First-principles data

Within r²SCAN + dilute-defect thermodynamics, Re_Al in Re2Al in I4/mmm, #139 (remark: not checked against measurements) is found to have an effective defect formation energy in the stoichiometric compound at low temperature of 1.37 eV.